Computed values

C, substitutional Si atom in a sheet, 1 in every 32 substituted | PBE+D3(BJ) (remark: doubtful: it includes the strain energy of another functional's geometry) | substitution energy 3.94 eV
BiSbSe$_{2}$Te (Cm), P-for-Se substitution (site 1 of 4), 1 in every 12 substituted | r2SCAN+D3(BJ) | substitution energy 1.51 eV
Ga7AsSb6 (Cm), Sn substituting for Sb (site 3 of 6), 1 in 18 | r2SCAN+rVV10 (remark: doubtful: it includes the strain energy of another functional's geometry) | substitution energy 0.81 eV
TiTaSi4 (C2), Al substituting for Si (site 1 of 4), 1 in 20 | DFT (PBEsol) | substitution energy -0.22 eV